DFT results

## tetragonal Cu$_{2}$RuTi (space group P4/mmm, No. 123)
LDA (VWN) results
near-Fermi-level density of states (DOS, window half-width ≈ 0.2 eV): 0.267 states/eV per atom
Fermi velocity averaged over the Fermi surface: 3.045 10⁵ m/s

## orthorhombic Al$_{2}$B$_{3}$P$_{5}$ (space group Imm2, No. 44)
r2SCAN results
frequency of the lowest Γ-point optical mode (negative values denote imaginary frequencies): 123.2 cm-1
mean κ$_{lat}$ (T = 300 K): 66.49 W/mK
average κ$_{L}$ at 300 K (isotopically pure): 67.71 W/mK

## monoclinic SnPtSeS$_{2}$ (space group C2/m, No. 12), (010) biaxial strain, ε = -1.5%
rVV10 results
frequency of the lowest Γ-point optical mode (negative values denote imaginary frequencies): 26.72 cm-1

## cubic Ni$_{6}$Y$_{2}$B (space group Fm$\bar{3}$m, No. 225)
r2SCAN+rVV10 results
near-Fermi-level density of states (DOS, window half-width ≈ 0.2 eV): 0.685 states/eV per atom